First-principles data

- clean (111) surface of iridium, band of the antisymmetric Mo-F stretch of F bonded to Mo (the lower in wavenumber of 2 such; one mode per cell) at the reacting site after the step MoF6 → MoF5* + F*, 1.0 nm² cell: rev-vdW-DF2 (remark: the product may have lower forms) mean internuclear distance r of the bonds taking part in the stretch 1.849 Å